Q: What does PBEsol give for O4PRb2Tl in Imm2?
A: The minimum optical phonon frequency ω_min at the Γ point (imaginary modes negative) is 27.48 cm⁻¹, the ⟨ε_∞⟩ is 3.256 and the polarization-averaged long-wavelength refractive index is 1.805.